Simulation summary

Task: estimate the DFT (r2SCAN) result for Fe4SnAs12 in Im-3.
Answer: electronic DOS at the Fermi energy 0.22 per eV per atom

Q: What does DFT (r2SCAN) give for FeTi3S6 in P-31c?
A: The electronic DOS at the Fermi energy is 0.12 per eV per atom.